Na$_{2}$Zn$_{3}$Te$_{4}$ [P-43m, no. 215], (111) in-plane biaxial strain of -0.5% by MACE-MPA-0 (machine-learned potential) => energy relative to the unstrained cell 0.204 meV/atom, mean in-plane stress, positive in tension -0.209 GPa
TiWO$_{5}$ [Amm2, no. 38], +2.4% (001) biaxial strain, out-of-plane dimension fixed by PET-OMAD-S (machine-learned potential) => energy relative to the unstrained cell 25.07 meV/atom, mean in-plane stress, positive in tension 12.15 GPa
HfTiS4 [Cmmm], +1.5% biaxial strain in the (001) plane by GGA-PBE => energy relative to the unstrained cell 3.735 meV/atom, mean in-plane stress, positive in tension 2.028 GPa
4H-zinc sulfide [P6$_{3}$mc, no. 186], -4.5% (0001) biaxial strain, out-of-plane dimension fixed by Stillinger-Weber (force field) => energy relative to the unstrained cell 80.82 meV/atom, mean in-plane stress, positive in tension -20.30 GPa